Simulation summary

| compound | space group | theory | electron effective mass m* [m_0] |
|---|---|---|---|
| CaSnSe2 | R-3m | LDA | 0.19 |